Computed values

| Formula | Space group | Case | Method | Remark | Franck–Condon energy EFC in final charge state +1, from the ground-state geometry of initial charge state 0 [eV] | Electron–phonon coupling strength (Huang–Rhys factor) in charge state +1, from the geometry of charge state 0 | ħω_eff, charge state q = +1, along the +1/0 configuration coordinate [meV] | Franck–Condon energy EFC in final charge state 0, from the ground-state geometry of initial charge state +1 [eV] | Electron–phonon coupling strength (Huang–Rhys factor) in charge state 0, from the geometry of charge state +1 | ħω_eff, charge state q = 0, along the +1/0 configuration coordinate [meV] |
|---|---|---|---|---|---|---|---|---|---|---|
| quartz (silica) | P3_221, trigonal | Y on the Si site, spin state with total moment 2 μB for defect charge +1 and 1 μB for defect charge 0 | HISS | it has rearranged away from the named sites; the same atoms are lower as another defect; such values missed their lab check | 1.70 | 70 | 20 | 1.95 | 68 | 25 |